| crystal | functional | Al-F bond length in the transition state (breaking bond) [angstrom] | transition-state imaginary-mode wavenumber with immobile slab atoms, sign dropped [cm-1] | q_Bader(ads) at the TS [e] | change in forward activation energy on including zero-point energy [eV] |
|---|---|---|---|---|---|
| the reaction AlH2F* → AlH2* + F* on Al-terminated NiAl(100) | rev-vdW-DF2 | 3.10 | 116 | -1.84 | -0.03 |